Pd7In (I4/mmm) by MACE-MPA-0 (machine-learned potential) -> atomic volume 16.0 Å3/atom
Ag6Co (R-3) by MACE-MPA-0 (machine-learned potential) -> atomic volume 17.1 Å3/atom